DFT results

Electron transport in BiTeSe (space group C2/m, #12) was studied in r²SCAN + spin-orbit coupling (remark: The undoped crystal's own electrons and holes change the coefficient by 10 μV/K or more up to 10¹⁸ per cm³ at 300 K, up to 10¹⁹ at 600 K and up to 10²⁰ at 900 K, and the second set's often at heavier doping and lower temperature too. Those values hang on the gap, and on giving electrons and holes the same relaxation time. r2SCAN usually makes a gap too narrow. HSE06 gives these bands a gap of 0.33 eV), where its Seebeck coefficient at 300 K and a carrier concentration of 1e+18 cm⁻³ equals -444 μV K⁻¹, its Seebeck coefficient at 300 K and a carrier concentration of 1e+19 cm⁻³ equals -275 μV K⁻¹, its Seebeck coefficient at 300 K and a carrier concentration of 1e+20 cm⁻³ equals -148 μV K⁻¹ and its Seebeck coefficient at 300 K and a carrier concentration of 1e+21 cm⁻³ equals -46 μV K⁻¹.